Computed values

r2SCAN meta-GGA run on monoclinic HfZrO4 (Pc), H(i)-C(O) pair, polar orthorhombic phase, Hf and Zr in alternate (001) planes, charge +1, at a 3-fold site of O, C1 symmetry, atom: the defect's C, with 1 H, 1 O, 1 Zr and 1 Hf as neighbours (remark: the structure may be metastable in r2SCAN) finished: single-atom (Einstein) wavenumber (stiffest axis, with all other atoms held) = 947 cm-1, single-atom (Einstein) wavenumber (middle axis, with all other atoms held) = 776 cm-1, single-atom (Einstein) wavenumber (softest axis, with all other atoms held) = 563 cm-1
r2SCAN meta-GGA run on beta-Si3N4, N(i), charge +1, C1 symmetry, atom: the defect's N, with 1 N and 2 Si as neighbours (remark: the structure may be metastable in r2SCAN) finished: single-atom (Einstein) wavenumber (stiffest axis, with all other atoms held) = 1219 cm-1, single-atom (Einstein) wavenumber (middle axis, with all other atoms held) = 673 cm-1, single-atom (Einstein) wavenumber (softest axis, with all other atoms held) = 387 cm-1